Calculated properties

rhombohedral AlInMgO8Zn4 in #160 by HSE06 hybrid DFT -> computed band gap 2.84 eV